First-principles data

formula, symmetry, case, method, remark, result
"Si(100)-(2×1), with one OH and one H on each dimer, and every OH on the same side of the row", -, "O atom (in a molecule with no bond to the surface; bonded to H and C; accepting an H bond from O, donating an H bond to O) of intact adsorbed MeOH, coverage 0.85 per nm²", r²SCAN ΔSCF on r²SCAN+rVV10 geometries, -, O 1s XPS peak position on a binding-energy scale zeroed at the adsorbate-free surface's vacuum level and calibrated with one measured line 537.36 eV
gaseous MoOCl(NEt2)⁻, -, "doublet, anion of: chloro(diethylamido)oxomolybdenum", PBE0-D3(BJ)//ωB97X-D3(BJ), -, electronic energy of the quartet relative to the doublet 0.08 eV
YPd2Si2, I4/mmm, "(100) surface orientation, in-plane transport direction orthogonal to [010], no grain boundaries, purely diffuse surface scattering", r²SCAN + a Boltzmann size-effect model, not checked against measurements; its bulk resistivity comes from a calculation that missed its lab check, "ρ_film (5 nm, 295 K) 13.7 micro-ohm cm; ρ_film (10 nm, 295 K) 11.3 micro-ohm cm; ρ_film (20 nm, 295 K) 9.93 micro-ohm cm"
a-InGaZnO (In:Ga:Zn = 5:1:3), -, "Zn atom (bonded to 4 O; 3.85 Å from the defect) at an O vacancy holding two H (charge +2; as one H on metal and a hydroxyl; the missing O was bonded to 3 In and 1 Ga; nearest metals Ga at 1.8 Å, In at 2.3 Å, In at 2.3 Å, In at 2.3 Å and In at 3.5 Å)", HSE06 on r²SCAN geometries, such values missed their lab check; a learned potential made the glass, ⁶⁷Zn quadrupole coupling C_Q (eQV_zz/h) 26.9 MHz